DFT results

ordered Sn0.5Ge0.5S (P2_1/m) by perturbation theory (r2SCAN) -> high-frequency dielectric constant ε_∞ used in the AMSET calculation 11.8